Computed values

Zn3SeTe2 (P63mc) by Stillinger-Weber (force field) => atomic volume 26.5 Å3/atom